Computed values

Q: What does r²SCAN give for the recoil ejection of SiH3 from the surface of H-passivated Si(111) (initially one H per top-layer Si) with HCl added at a coverage of 3.5 nm⁻² (kick along the outward normal to the group SiH3 as a whole, which has 1 Si-Si bond to the surface and whose Si lies 0.89 Å below the highest atom, 1.15 nm² cell at 0 K) (remark: this method missed its lab check on differences between elements' cohesive energies)?
A: The neutral SiH3 removal energy at frozen geometry is 3.02 eV.

Task: estimate the r²SCAN result for the recoil ejection of HfCl2 from the surface of amorphous HfO2 with 6.7 OH per nm², then modified (OH replaced by Cl: 3.3 per nm²) (kick along the outward normal to the group HfCl2 as a whole with ligands that it shared with its neighbours, which has 5 Hf-O and 2 Cl-Hf bonds to the surface and whose Hf lies 3.39 Å below the highest atom, 1.19 nm² cell at 0 K) (remark: not checked against measurements; a learned potential made the glass).
Answer: neutral HfCl2 removal energy at frozen geometry 20.48 eV

Q: What does PBEsol on r2SCAN geometries give for the recoil ejection of WH from the surface of surface obtained by adding 14.2 H atoms per nm² to bare W(110) (kick along the outward normal to the group WH as a whole with ligands that it shared with its neighbours, which has 10 W-W, 2 W-H and 2 H-W bonds to the surface and whose W lies 1.10 Å below the highest atom, 0.85 nm² cell at 0 K) (remark: the same calculation in r2SCAN missed its lab check on differences between elements' cohesive energies)?
A: The neutral WH removal energy at frozen geometry is 11.77 eV.

Task: estimate the RPBE on r2SCAN geometries result for the recoil ejection of AlF2 from the surface of non-crystalline Al2O3 with OH, rearranged, then with added HF at an areal density of 7.2 nm⁻² (kick along the outward normal to the group AlF2 as a whole, which has 1 Al-O and 2 Al-F bonds to the surface and whose Al lies 1.99 Å below the highest atom, 1.11 nm² cell at 0 K) (remark: not checked against measurements; a learned potential made the glass).
Answer: neutral AlF2 removal energy at frozen geometry 7.88 eV

Q: What does HSE06 on r2SCAN geometries give for the recoil ejection of O from the surface of fluorinated anatase TiO2(101), with 5.2 terminal F and 5.2 bridging F per nm² (kick along the outward normal to the O atom, which has 3 O-Ti bonds to the surface and lies 1.99 Å below the highest atom, 1.16 nm² cell at 0 K) (remark: not checked against measurements)?
A: The rigid dissociation energy for loss of neutral O (no atoms relaxed) is 8.23 eV.

Task: estimate the r2SCAN+rVV10 on r2SCAN geometries result for the recoil ejection of Si(OH) from the surface of amorphous SiO2 with 1.4 free OH per nm² (kick along the outward normal to the group Si(OH) as a whole, which has 3 Si-O bonds to the surface and whose Si lies 1.05 Å below the highest atom, 1.45 nm² cell at 0 K) (remark: not checked against measurements; a learned potential made the glass).
Answer: neutral Si(OH) removal energy at frozen geometry 15.24 eV

Task: estimate the RPBE on r2SCAN geometries result for the recoil ejection of Cl from the surface of surface obtained by adding 9.1 Cl atoms per nm² to bare Cu(111) (kick along the outward normal to the Cl atom, which has 3 Cl-Cu bonds to the surface and is outermost, 0.66 nm² cell at 0 K) (remark: the same calculation in r2SCAN missed its lab check on differences between elements' cohesive energies).
Answer: rigid dissociation energy for loss of neutral Cl (no atoms relaxed) 1.97 eV

Q: What does r2SCAN+rVV10 on r2SCAN geometries give for the recoil ejection of O from the surface of surface obtained by adding 4.8 O atoms per nm² to bare Al(111) (kick along the outward normal to the O atom, which has 3 O-Al bonds to the surface and lies 0.01 Å below the highest atom, 0.83 nm² cell at 0 K) (remark: the same calculation in r2SCAN missed its lab check on differences between elements' cohesive energies; may be of another electronic state than r2SCAN's)?
A: The rigid dissociation energy for loss of neutral O (no atoms relaxed) is 7.91 eV.

Q: What does HSE06 on r2SCAN geometries give for the recoil ejection of In from the surface of pristine (110) facet of InAs (kick along the outward normal to the In atom, which has 3 In-As bonds to the surface and lies 0.72 Å below the highest atom, 1.57 nm² cell at 0 K) (remark: not checked against measurements)?
A: The rigid dissociation energy for loss of neutral In (no atoms relaxed) is 5.46 eV.

Task: estimate the HSE06 on r2SCAN geometries result for the recoil ejection of O from the surface of fluorinated m-ZrO2 (001) bearing 7.5 bridge-bonded F per nm² (kick along the outward normal to the O atom, which has 3 O-Zr bonds to the surface and lies 1.75 Å below the highest atom, 1.07 nm² cell at 0 K) (remark: not checked against measurements).
Answer: rigid dissociation energy for loss of neutral O (no atoms relaxed) 9.33 eV

Task: estimate the HSE06 on r2SCAN geometries result for the recoil ejection of MoO4 from the surface of monolayer of MoS2, then modified (S replaced by 2 O: 11.5 per nm²) (kick along the outward normal to the group MoO4 as a whole with ligands that it shared with its neighbours, which has 2 Mo-O and 3 O-Mo bonds to the surface and whose Mo lies 1.85 Å below the highest atom, 1.40 nm² cell at 0 K) (remark: not checked against measurements).
Answer: neutral MoO4 removal energy at frozen geometry 15.51 eV

Q: What does PBEsol on r2SCAN geometries give for the recoil ejection of GaH from the surface of GaN(0001), with H on three in four of the top Ga atoms (kick along the outward normal to the group GaH as a whole, which has 3 Ga-N bonds to the surface and whose Ga lies 1.55 Å below the highest atom, 1.05 nm² cell at 0 K) (remark: not checked against measurements)?
A: The neutral GaH removal energy at frozen geometry is 7.75 eV.

Q: What does HSE06 on r2SCAN geometries give for the recoil ejection of SiF2 from the surface of reconstructed amorphous Si3N4 with NH2 and NH, plus 6.9 HF per nm² (kick along the outward normal to the group SiF2 as a whole, which has 2 Si-N bonds to the surface and whose Si lies 3.41 Å below the highest atom, 1.16 nm² cell at 0 K) (remark: not checked against measurements; a learned potential made the glass)?
A: The neutral SiF2 removal energy at frozen geometry is 8.46 eV.

Task: estimate the r2SCAN+rVV10 on r2SCAN geometries result for the recoil ejection of Zn from the surface of unterminated wurtzite-phase ZnO(10-10) (kick 25° from the outward normal at a random open azimuth to the Zn atom, which has 3 Zn-O bonds to the surface and lies 0.34 Å below the highest atom, 1.34 nm² cell at 0 K) (remark: not checked against measurements).
Answer: rigid dissociation energy for loss of neutral Zn (no atoms relaxed) 6.67 eV

Task: estimate the HSE06 on r2SCAN geometries result for the recoil ejection of Si(OH) from the surface of Si0.5Ge0.5(100) with OH on each dimer's Si and H on its Ge, alternating sides along the row (kick along the outward normal to the group Si(OH) as a whole, which has 2 Si-Ge and 1 Si-Si bonds to the surface and whose Si lies 2.13 Å below the highest atom, 1.22 nm² cell at 0 K) (remark: not checked against measurements).
Answer: neutral Si(OH) removal energy at frozen geometry 6.01 eV

Q: What does PBEsol on r2SCAN geometries give for the recoil ejection of TiO2 from the surface of TiN(100) in which 5.6 N per nm² have been replaced by O, from an initially bare slab (kick along the outward normal to the group TiO2 as a whole with ligands that it shared with its neighbours, which has 3 Ti-N and 8 O-Ti bonds to the surface and whose Ti lies 0.27 Å below the highest atom, 0.71 nm² cell at 0 K) (remark: not checked against measurements)?
A: The neutral TiO2 removal energy at frozen geometry is 17.11 eV.

Q: What does r2SCAN+rVV10 on r2SCAN geometries give for the recoil ejection of MoF from the surface of surface obtained by adding 7.6 F atoms per nm² to bare Mo(100) (kick along the outward normal to the group MoF as a whole with ligands that it shared with its neighbours, which has 9 Mo-Mo, 1 Mo-F and 1 F-Mo bonds to the surface and whose Mo lies 1.52 Å below the highest atom, 0.79 nm² cell at 0 K) (remark: the same calculation in r2SCAN missed its lab check on differences between elements' cohesive energies)?
A: The neutral MoF removal energy at frozen geometry is 8.28 eV.

Q: What does HSE06 on r2SCAN geometries give for the recoil ejection of Al from the surface of AlN(0001) covered with ¾ F per top-layer Al (kick along the outward normal to the Al atom, which has 3 Al-N and 2 Al-F bonds to the surface and lies 1.69 Å below the highest atom, 1.00 nm² cell at 0 K) (remark: not checked against measurements)?
A: The rigid dissociation energy for loss of neutral Al (no atoms relaxed) is 13.51 eV.

Task: estimate the RPBE on r2SCAN geometries result for the recoil ejection of Ge from the surface of clean Ge(100) surface with the p(2×2) buckled-dimer reconstruction (kick 50° from the outward normal at a random open azimuth to the Ge atom, which has 3 Ge-Ge bonds to the surface and is outermost, 1.28 nm² cell at 0 K) (remark: the same calculation in r2SCAN missed its lab check on differences between elements' cohesive energies).
Answer: rigid dissociation energy for loss of neutral Ge (no atoms relaxed) 4.39 eV

Q: What does PBEsol on r2SCAN geometries give for the recoil ejection of F from the surface of initially bare cubic TaN(100), then modified (N replaced by 3 F: 2.6 per nm²) (kick along the outward normal to the F atom, which has 1 F-Ta bond to the surface and is outermost, 0.77 nm² cell at 0 K) (remark: not checked against measurements)?
A: The rigid dissociation energy for loss of neutral F (no atoms relaxed) is 6.32 eV.

Task: estimate the PBEsol on r2SCAN geometries result for the recoil ejection of In from the surface of bare bixbyite In2O3(111) (kick 25° from the outward normal at a random open azimuth to the In atom, which has 5 In-O bonds to the surface and lies 0.87 Å below the highest atom, 1.78 nm² cell at 0 K) (remark: not checked against measurements).
Answer: rigid dissociation energy for loss of neutral In (no atoms relaxed) 11.97 eV